When PdGa$_3$Sn in P2$_1$/m, #11 is calculated with DFT-HSE06 (remark: doubtful: it includes the strain energy of another functional's geometry), the formation energy per atom is -0.3 eV atom⁻¹.
We ran DFT-r2SCAN on the wolframite-type iron(II) molybdate(001) surface in P2/c, #13 (7.3 Å film) and found that its maximum local spin moment is 3.739 Bohr magnetons.
When ordered Ba$_{0.5}$Ca$_{0.5}$F in R$\bar{3}$m, #166 is calculated with GAM (remark: doubtful: it includes the strain energy of another functional's geometry), the formation energy per atom is -2.8 eV atom⁻¹.
We ran DFT-HSE06 on the CuGaGe(110) surface in F$\bar{4}$3m, #216 (4.1 Å film) (remark: doubtful: it includes the strain energy of another functional's geometry) and found that its specific surface energy is 0.8 J/m2.